Computed values

crystal; symmetry; experimental value; theory; stiffness matrix element C33 [GPa]; stiffness matrix element C44 [GPa]; stiffness matrix element C66 [GPa]
filled skutterudite LaRu4P12; -; -; r²SCAN+D4; 323; 114; 114
rock-salt BaO; Fm-3m; C44 34 GPa (NaCl structure); HSE06 hybrid DFT; 126; 37.3; 37.3
rock-salt CrN; Fm-3m; -; HSE06+D3; 691; 180; 180
NaMgF3; Pnma; -; revTPSS; 121; 40.0; 44.6